Calculated properties

r2SCAN meta-GGA run on epsilon-AuSn2, (100) surface plane, t_film = 10.4 Å finished: density of states within about 0.2 eV of the Fermi level = 0.435 states/eV per atom
DFT (PBE) run on PtCdAl2 in No. 164 finished: density of states within about 0.2 eV of the Fermi level = 0.511 states/eV per atom, mean Fermi velocity = 7.471 10⁵ m/s
DFT (PBE) run on PtNiSi2 in No. 26, (110) surface plane, t_film = 9.0 Å finished: density of states within about 0.2 eV of the Fermi level = 0.384 states/eV per atom
DFT (PBEsol) run on Mn2CoPd in No. 123, (110) surface plane, t_film = 6.2 Å finished: density of states within about 0.2 eV of the Fermi level = 0.965 states/eV per atom, spin polarisation near the Fermi level = 20.15 %, largest spin moment on one atom = 3.686 μB
DFT-LDA run on Nb2CS2 in No. 166, two-dimensional (2D) nanosheet, number of layers: 2 finished: density of states within about 0.2 eV of the Fermi level = 0.302 states/eV per atom
RPBE run on HfNi2Sb in No. 194, (10-10) surface plane, t_film = 3.7 Å finished: density of states within about 0.2 eV of the Fermi level = 1.088 states/eV per atom
DFT (PBEsol) run on D023 ZrAl3 in I4/mmm finished: density of states within about 0.2 eV of the Fermi level = 0.275 states/eV per atom
DFT-LDA run on TaW2 in Fmmm, (001) surface, 6.7 Å film finished: density of states within about 0.2 eV of the Fermi level = 0.949 states/eV per atom
DFT (PBEsol) run on TaGeSi in No. 5, (001) surface plane, t_film = 13.3 Å finished: density of states within about 0.2 eV of the Fermi level = 0.538 states/eV per atom
PBE+D3(BJ) run on NbNBr in No. 156, two-dimensional (2D) nanosheet, number of layers: 2 finished: density of states within about 0.2 eV of the Fermi level = 1.168 states/eV per atom
DFT-LDA run on VAsBr in No. 156, two-dimensional (2D) nanosheet, number of layers: 2 finished: density of states within about 0.2 eV of the Fermi level = 0.894 states/eV per atom, spin polarisation near the Fermi level = 14.17 %, largest spin moment on one atom = 0.684 μB
DFT (PBE) run on CoAg, (11-20)-cut slab, ~8 Å thick finished: density of states within about 0.2 eV of the Fermi level = 1.029 states/eV per atom, spin polarisation near the Fermi level = -66.06 %, largest spin moment on one atom = 1.784 μB